First-principles data

We ran PBEsol on anti-CdI2-type dititanium oxide (No. 164) and found that its phonon-limited basal-plane resistivity at 300 K is 33.68 uOhm cm, its ρ_ph(300 K) along c is 14.34 uOhm cm, its total EPC strength λ is 0.273 and its electron mean free path λ (300 K) is 7.037 nm.